Crystal  Symmetry  System  Functional  Magnetic moment [μB/atom]
(112̄0) LaFe₂Si surface  R3̄m  4.0 Å thick layer  PBEsol+SOC  0.98
Pt2Pd2Ni5  C2/m  (100) surface, 5.2 Å film  GGA-PBEsol  0.54